Q: What does r2SCAN give for Al5 Cu3 Sr1 (Cmcm, no. 63)?
A: The elastic shear modulus is 48 GPa and the Young modulus is 121 GPa.

Task: estimate the r2SCAN+U ΔSCF, scaled to measurement result for F5 Sr1 Y1 (C2/c, no. 15).
Answer: estimated energy of the first Ce³⁺ 4f–5d absorption band 3.87 eV